Simulation summary

HSE06 on r²SCAN geometries predicts that an O atom (bonded to 1 In and 2 Ga; 2.84 Å from the defect) at an O vacancy holding two H (charge 0; as two H on metals; the missing O was bonded to 3 In and 1 Zn; nearest metals In at 1.8 Å, Zn at 2.0 Å, In at 2.2 Å, In at 2.6 Å and Ga at 3.5 Å) in amorphous InGaZnO4 (remark: such values missed their lab check; a learned potential made the glass; includes a lasting rearrangement of the glass) has an oxygen-17 quadrupolar coupling C_Q of 3.98 MHz.